{"formula": "In8P7Sb", "sg": "P-4m2", "xc": "GFN1-xTB (tight binding)", "remark": "without LO-TO splitting", "highest phonon wavenumber at q = 0 (without LO–TO splitting) [cm⁻¹]": 341}